Calculated properties

| Compound | Symmetry | Case | Method | Remark | Result |
|---|---|---|---|---|---|
| tetragonal Sn4SbAs2 | I-42m | (101) face, 15.7 Å slab | HSE12s | - | work function 4.33 eV |
| hexagonal Pt3V | P6_3/mmc | (0001) face, 8.9 Å slab | TM | - | density of states N(E) averaged over approximately EF ± 0.2 eV 0.771 states/eV per atom; DOS spin polarization near EF 48.62 %; maximum atom-resolved spin moment 1.325 μ_B |
| hexagonal GaIrFe | P-62m | (10-10) face, 10.3 Å slab | DFT-PBEsol | - | net spin moment 1.00 Bohr magnetons per atom |
| Mg2Al2Se3Te2 | P-3m1 | - | HSE06+D3 | doubtful: two programs disagree under rVV10 | direction-averaged hole mass mh (harmonic mean) 0.661 mₑ |